AsBaFRh (P4/nmm, tetragonal) by r2SCAN -> mean atoms-in-molecules (AIM) basin volume for Ba 24.6 Å³, mean atoms-in-molecules (AIM) basin volume for Rh 19.0 Å³, mean atoms-in-molecules (AIM) basin volume for As 24.1 Å³, mean atoms-in-molecules (AIM) basin volume for F 14.9 Å³
ClI3Ru (Cmcm, orthorhombic) by r2SCAN+rVV10 -> E_f -0.27 eV atom⁻¹
AgCl6Pb2 (P42/mnm, tetragonal) by r2SCAN+rVV10 -> N(E_F) including spin-orbit coupling 0.61 per eV per atom
YCu11Al (C2/m) by r2SCAN -> ω_p 5.13 eV, root-mean-square Fermi velocity 6.15 ×10⁵ m/s, ρλ 12.3 ×10⁻¹⁶ Ω m², lowest plasma frequency ω_p 4.40 eV, plasma frequency along the direction where it is highest 5.48 eV, best-axis ρλ 11.0 ×10⁻¹⁶ Ω m²